Computed values

In experiments on Bi2Se3 (R-3m), the cohesive energy is 2.62 eV per atom (heats of formation), the density is 7.66 g/cm³ and the formation enthalpy is -0.294 eV/atom (298 K, vapour pressure). We ran r2SCAN+rVV10 on orthorhombic bismuth selenide in Pnma, no. 62 and found that its energy above the convex hull is 11 meV/atom, its cohesive energy is 3.07 eV atom⁻¹, its mass density is 7.65 g/cc and its E$_{form}$ (SOC) is -0.326 eV atom⁻¹.
We ran r2SCAN+rVV10 on Pb$_{2}$RaI$_{6}$ in C2/m, no. 12 and found that its energy above the convex hull is 59 meV/atom, its cohesive energy is 2.96 eV atom⁻¹, its mass density is 5.56 g/cc and its E$_{form}$ (SOC) is -1.053 eV atom⁻¹.
As measured, Ge4As2Te7 (R-3m) has a density of 6.3 g/cm³ (trigonal, X-ray density). We ran r2SCAN+rVV10 on Ge$_{4}$As$_{2}$Te$_{7}$ in R$\bar{3}$m, no. 166 and found that its energy above the convex hull is 38 meV/atom, its cohesive energy is 3.08 eV atom⁻¹, its mass density is 6.30 g/cc and its E$_{form}$ (SOC) is -0.002 eV atom⁻¹.